At the DFT (PBEsol) level, Zr₄MgSiC₂ in No. 187 shows a calculated VBM–CBM gap of 0.00 eV.

According to DFT-LDA, B4PAs2Sb in R3m (+1% biaxial strain in the (11-20) plane) has a calculated VBM–CBM gap of 0.43 eV.

According to HISS, ordered GaP₀.₈Sb₀.₂ in No. 160 has a calculated VBM–CBM gap of 0.92 eV.

At the mBEEF level, A15 Nb₃Si (+1% isotropic strain within the (001) plane) shows a calculated VBM–CBM gap of 0.00 eV. Experimentally, unstrained Nb3Si (A15, Pm-3n) has a band gap of 0 eV (a metal, no gap).